Computed values

At the DFT-HSE06 level, a silicon substitutional on fluorine (SiF) in α-AlF3 [R-3c] shows a nearest-neighbour Si–F distance, charge state +3 of 1.64 angstrom, an off-center distance of the Si dopant, charge state +3 of 1.03 angstrom, a nearest-neighbour Si–F distance, charge state +2 of 1.68 angstrom, an off-center distance of the Si dopant, charge state +2 of 1.05 angstrom, a nearest-neighbour Si–F distance, charge state +1 of 1.74 angstrom and an off-center distance of the Si dopant, charge state +1 of 0.95 angstrom. At the DD-RSH-CAM level, a silicon substitutional on fluorine (SiF) in sellaite (MgF2) shows a nearest-neighbour Si–F distance, charge state +3 of 1.65 angstrom, an off-center distance of the Si dopant, charge state +3 of 1.46 angstrom, a nearest-neighbour Si–F distance, charge state +2 of 1.68 angstrom, an off-center distance of the Si dopant, charge state +2 of 1.19 angstrom, a nearest-neighbour Si–F distance, charge state +1 of 1.76 angstrom and an off-center distance of the Si dopant, charge state +1 of 1.12 angstrom.